Simulation summary

Crystal  Space group  Method  Remark  m$_{e}$* [m_0]
C$_{8}$H$_{6}$S$_{2}$  No. 14  r²SCAN+D3(BJ)  doubtful  2.84